Calculated properties

formula, space group, system, method, remark, result
Cu, Fm3̄m, "Ag_Cu-C_i pair, supercell of 108 sites, pair distance 3.06 Å, 3 shared host neighbours, C with 6 neighbouring Cu", RPBE on rescaled r2SCAN geometries, not checked against measurements, pair binding energy (positive when binding is favorable) 0.070 eV
Zn single atom on defective free-standing 1H-WS₂ monolayer with one missing W atom, -, -, RPBE on r2SCAN+rVV10 geometries, the same calculation in r2SCAN+rVV10 missed its lab check, "binding energy at the most stable site, relative to the free atom (positive = bound) 1.97 eV; most favorable site energy, adatom on the perfect sheet as reference -2.09 eV"
"one Li atom on free-standing monolayer 1H-MoS2 with a 21.8° tilt boundary of pentagons and heptagons, with S-S bonds", -, -, rev-vdW-DF2 on r2SCAN+rVV10 geometries, the same calculation in r2SCAN+rVV10 missed its lab check, "binding energy at the most stable site, relative to the free atom (positive = bound) 2.78 eV; relative energy of the permeation transition state (reference: isolated atom) -1.88 eV; most favorable site energy, adatom on the perfect sheet as reference -1.06 eV; transition-state energy for passing through the sheet, relative to an adatom on the pristine sheet -0.15 eV"
"one Ti atom on free-standing monolayer 1H-NbS2 with two S vacancies, one in each face and as close as they can be", -, -, r2SCAN+rVV10 on rev-vdW-DF2 geometries, "this method missed its lab check; noisy, as this method makes the sheet falsely magnetic; a lower state that displaces an atom of the sheet isn't counted", "binding energy at the most stable site, relative to the free atom (positive = bound) 5.75 eV; most favorable site energy, adatom on the perfect sheet as reference 0.41 eV"
"one Hf atom on free-standing monolayer 1H-MoSe2 with two Se vacancies, one in each face and as close as they can be", -, -, HSE06+rVV10 on r2SCAN+rVV10 geometries, the same calculation in r2SCAN+rVV10 missed its lab check, "binding energy at the most stable site, relative to the free atom (positive = bound) 6.64 eV; relative energy of the permeation transition state (reference: isolated atom) -4.69 eV; most favorable site energy, adatom on the perfect sheet as reference -4.43 eV; transition-state energy for passing through the sheet, relative to an adatom on the pristine sheet -2.48 eV"
"one Al atom on free-standing monolayer 1T-TiS2 with two S vacancies, one in each face and as close as they can be", -, -, r2SCAN+rVV10, this method missed its lab check; the empty opening is metastable, "binding energy at the most stable site, relative to the free atom (positive = bound) 3.13 eV; relative energy of the permeation transition state (reference: isolated atom) -1.78 eV; energy change on moving one Al atom from the bulk to its most stable site 0.60 eV; energy relative to bulk Al at the transition state for passing through 1.95 eV; most favorable site energy, adatom on the perfect sheet as reference 0.39 eV; transition-state energy for passing through the sheet, relative to an adatom on the pristine sheet 1.74 eV"
"K on free-standing 1L h-BN with an H-passivated single-ring hexavacancy, one H on each of its 6 edge atoms", -, -, HSE06+rVV10 on r2SCAN+rVV10 geometries, the same calculation in r2SCAN+rVV10 missed its lab check, "binding energy at the most stable site, relative to the free atom (positive = bound) 0.20 eV; relative energy of the permeation transition state (reference: isolated atom) 1.64 eV; most favorable site energy, adatom on the perfect sheet as reference 0.00 eV; transition-state energy for passing through the sheet, relative to an adatom on the pristine sheet 1.83 eV"
Zn adatom on free-standing DV-graphene, -, -, RPBE on r2SCAN+rVV10 geometries, the same calculation in r2SCAN+rVV10 missed its lab check, "binding energy at the most stable site, relative to the free atom (positive = bound) 1.39 eV; relative energy of the permeation transition state (reference: isolated atom) 1.10 eV; most favorable site energy, adatom on the perfect sheet as reference -1.49 eV; transition-state energy for passing through the sheet, relative to an adatom on the pristine sheet 1.00 eV"